Crystal	Symmetry	Method	Shear modulus (VRH average) [GPa]	Polycrystalline Young's modulus (Hill) [GPa]	Second-order elastic constant C11 [GPa]	Second-order elastic constant C12 [GPa]	Second-order elastic constant C13 [GPa]	Second-order elastic constant C33 [GPa]
niobium arsenide (NbAs)	I4_1md	DFT-PBE	89.26	226.5	269.5	140.0	111.2	219.2